First-principles data

cubic Mo [Im-3m, no. 229], hafnium on the molybdenum sublattice at the γus configuration for (112) slip by 1/2[11-1] / RPBE on r2SCAN geometries (remark: not checked against measurements) / segregation energy (on the site nearest the fault plane, negative if bound) -0.175 eV
cubic ZnTe [F-43m, no. 216], Ga substituting for Zn at the (111) coherent twin boundary, rotation twin, q = +1 / HSE06 on r2SCAN geometries (remark: not checked against measurements) / segregation energy (on the site nearest the fault plane, negative if bound, from the side of the polar fault on which the guest's energy is lower) 0.002 eV
F in place of one Si atom 3.1 Å below the Ni-terminated δ-Ni2Si(100) surface, axes b < a < c / rev-vdW-DF2 (remark: this method missed its lab check on pure metals) / segregation energy (from the like site 3.5 Å deep, negative if this site is favored) 0.17 eV
cubic Ag [Fm-3m, no. 225], rhenium replacing silver at the intrinsic stacking fault on the (111) plane / RPBE on r2SCAN geometries (remark: not checked against measurements) / segregation energy (on the site nearest the fault plane, negative if bound) 0.052 eV / segregation energy (on the lowest site near the fault, negative if bound) 0.003 eV
cubic Pt [Fm-3m, no. 225], Ni substituting for Pt at the (111) coherent twin boundary / RPBE on r2SCAN geometries (remark: not checked against measurements) / segregation energy (on the site nearest the fault plane, negative if bound) 0.038 eV / segregation energy (on the lowest site near the fault, negative if bound) -0.014 eV
cubic Rh [Fm-3m, no. 225], copper replacing rhodium at the intrinsic stacking fault on the (111) plane / RPBE on r2SCAN geometries (remark: not checked against measurements) / segregation energy (on the site nearest the fault plane, negative if bound) -0.121 eV
cubic NiAl [Pm-3m, no. 221], tungsten on a nickel site at an antiphase domain boundary lying on (112), displacement vector 1/2[11-1] / RPBE on r2SCAN geometries (remark: not checked against measurements; may be too low, as whole planes slid) / segregation energy (on the site nearest the fault plane, negative if bound) -0.653 eV
cubic GaAs [F-43m, no. 216], calcium on a gallium site at an antiphase domain boundary lying on (110), after a lateral shift from the ideal structure, charge state -1 / r2SCAN (VASP) (remark: not checked against measurements; the reference site may not be converged) / segregation energy (on the site nearest the fault plane, negative if bound) 0.918 eV / segregation energy (on the lowest site near the fault, negative if bound) -0.241 eV
cubic AlAs [F-43m, no. 216], zirconium on an aluminum site at an antiphase domain boundary lying on (110), after a lateral shift from the ideal structure, charge state +1 / r2SCAN (remark: not checked against measurements) / segregation energy (on the site nearest the fault plane, negative if bound) 0.386 eV / segregation energy (on the lowest site near the fault, negative if bound) -0.127 eV
Cu in place of one Co atom 0.1 Å below the Co/Si-terminated CoSi(100) surface / RPBE on rescaled rev-vdW-DF2 geometries (remark: the same calculation in rev-vdW-DF2 missed its lab check on pure metals) / segregation energy (from the like site 4.3 Å deep, negative if this site is favored) -0.89 eV
hexagonal SiC [P63mc, no. 186], Te_Si at the (4,4) quadruple Shockley stacking fault (4SSF) on (0001), 4H polytype, Zhdanov stacking sequence running towards the silicon face, in the 0 charge state / r2SCAN (VASP) (remark: not checked against measurements) / segregation energy (on the site nearest the fault plane, negative if bound, from the bulk's hexagonal site) -0.155 eV / segregation energy (on the lowest site near the fault, negative if bound, from the bulk's hexagonal site) -0.307 eV
InSb [F-43m], interstitial Na at the intrinsic stacking fault on (111), charge +1 / r2SCAN (VASP) (remark: not checked against measurements; uncertain by about 0.005 eV from the potential step across the fault) / segregation energy (on the lowest site in the fault, negative if bound, from the side of the polar fault on which the guest's energy is lower) -0.217 eV
GaN [P63mc], N vacancy at the extrinsic stacking fault on (0001), charge +1 / PBEsol on r2SCAN geometries (remark: not checked against measurements) / segregation energy (on the site nearest the fault plane, negative if bound, from the side of the polar fault on which the guest's energy is lower) 0.137 eV / segregation energy (on the lowest site near the fault, negative if bound, from the side of the polar fault on which the guest's energy is lower) 0.026 eV
hexagonal Ru [P63/mmc, no. 194], Cr substituting for Ru at the (10-12) coherent twin boundary / PBEsol on r2SCAN geometries (remark: not checked against measurements; the guest's magnetic state differs between sites; this method finds another magnetic state) / segregation energy (on the tighter site in the fault plane, negative if bound) -0.495 eV
Cu [Fm-3m], V on Cu's site at the intrinsic stacking fault on (111) / RPBE on r2SCAN geometries (remark: not checked against measurements) / segregation energy (on the site nearest the fault plane, negative if bound) 0.017 eV / segregation energy (on the lowest site near the fault, negative if bound) -0.004 eV
single Al-for-Si substitution 2.1 Å under the terminating Sc plane of ScSi(010), axes c < a < b / RPBE on rescaled rev-vdW-DF2 geometries (remark: the same calculation in rev-vdW-DF2 missed its lab check on pure metals; run without spin, though it may be magnetic; reference state: run without spin, though it may be magnetic) / segregation energy (from the like site 5.4 Å deep, negative if this site is favored) -0.10 eV